1. GaInZnO4 (R3m), Ge-for-Zn substitution, single-mode RTA at T = 300 K, ordered approximant, net defect charge +2 e, 1×10²⁶ defects/m³, e-ph scattering omitted: PBEsol (partly with r2SCAN force constants) + T-matrix and Boltzmann transport (remark: the same calculation in r2SCAN missed its lab check on dopants that give free carriers; the defect's scattering is probably a little low; the real, disordered material conducts heat much less well) mean free path below which phonons carry 50% of the heat 200 nm